crystal; theory; remark; heat of reaction at 298 K (ΔH) [eV]
reaction Mo(C6H6)(CO)3(g) → Mo(s) + C6H6(g) + 3 CO(g); ωB97M(2) with measured sublimation enthalpies; the same calculation in ωB97M-V missed its lab check; 1.13